DFT results

[HSE06] intermetallic YScAuAg, (110) surface slab, ~10 Å thick, outermost Ag replaced by Mg: vacuum work function = 3.84 eV
[PBEsol] lanthanum gold silicide (LaAuSi) [P-6m2, hexagonal], (11-20) facet, 10.8 Å thick film: vacuum work function = 3.79 eV
[HSE12s] intermetallic Ru4Ir4Ni(110) slab [I4/mmm, tetragonal], 11.3 Å thick film: vacuum work function = 5.48 eV
[HISS] ordered Hf0.5Zr0.5Ag, (110) surface slab, ~7 Å thick, outermost Zr replaced by Lu: vacuum work function = 4.15 eV
[optB88-vdW] intermetallic IrRh2In4(10-11) slab [R-3m, rhombohedral], 7.7 Å thick film: vacuum work function = 4.09 eV
[PBEsol] tantalum niobium nitride (TaNbN) [P21/m, monoclinic], (010) facet, 4.6 Å thick film: vacuum work function = 3.59 eV
[PBEsol] CV2, (110) surface slab, ~7 Å thick, outermost V replaced by Cr: vacuum work function = 3.72 eV
[r2SCAN] cobalt silicide (Co3Si), (100) surface slab, ~8 Å thick, outermost Co replaced by Fe (remark: doubtful: the cells may differ in a second way, such as a distortion that only some of them made, so their differences needn't come from the stated change): vacuum work function = 4.53 eV
[MS-B86bl] HfSSe3Sn [Pm, monoclinic], two-dimensional (2D) nanosheet, 2-layer stack (remark: doubtful): vacuum work function = 5.94 eV
[r²SCAN+SOC] intermetallic In4Sn5(010) slab [C2/m, monoclinic], 4.8 Å thick film: vacuum work function = 4.42 eV
[optB88-vdW] hexagonal InNi3(0001) slab, 4.2 Å thick film: vacuum work function = 4.63 eV
[AM05] intermetallic Sr3Cu2In4(110) slab [C2/m, monoclinic], 12.9 Å thick film (remark: doubtful: the cells may differ in a second way, such as a distortion that only some of them made, so their differences needn't come from the stated change): vacuum work function = 2.64 eV
[HSE06] tantalum niobium tungsten carbide (Ta2NbWC2) [P3m1, trigonal], (11-20) facet, 6.2 Å thick film: vacuum work function = 3.51 eV
[HSE06] C2InSZr4(11-20) slab [P-6m2, hexagonal], 5.0 Å thick film: vacuum work function = 3.43 eV
[HSE06] potassium rhodium arsenide (KRh2As2) [I4/mmm, tetragonal], (100) facet, 7.9 Å thick film: vacuum work function = 4.17 eV
[PBEsol] Ba2Pt6SiAs [R-3m], (11-20) surface, 13.4 Å film: vacuum work function = 4.32 eV
[rev-vdW-DF2] PdSSe [P3m1, trigonal], two-dimensional (2D) nanosheet, 2-layer stack (remark: doubtful): vacuum work function = 5.06 eV
[HSE06] Y2Pd2Au [P4/mbm], (100) surface, 7.4 Å film: vacuum work function = 3.20 eV
[r2SCAN] intermetallic AgInSn3(100) slab [C2/m, monoclinic], 9.2 Å thick film: vacuum work function = 4.00 eV
[r²SCAN+D3(BJ)] intermetallic Mg4CuZn(100) slab [I422, tetragonal], 13.1 Å thick film: vacuum work function = 3.50 eV
[PBEsol] ZrSi2-type hafnium digermanide(100) slab, 7.6 Å thick film: vacuum work function = 4.58 eV
[r2SCAN] intermetallic Cr5Mn, (100) surface slab, around 13 Å thick, {100} surface in the parent cubic setting, substitutional Fe on the outermost Cr sites (remark: doubtful): vacuum work function = 3.91 eV
[r²SCAN+SOC] alpha-neptunium(001) slab, 8.3 Å thick film: vacuum work function = 2.87 eV
[HISS] V3Cu [Cmmm], (010) surface, 7.8 Å film: vacuum work function = 4.40 eV